Computed values

Crystal	Case	Method	Remark	Segregation energy relative to a substitutional site in bulk RhAl (negative = favorable segregation) [eV]
Al-site Zr at the [1-10] symmetric tilt Σ3 (112) grain boundary in CsCl-type RhAl	Al substitutional site, 1.3 Å off the boundary plane, 1 solute/0.87 nm²	r2SCAN	not checked against measurements	-0.37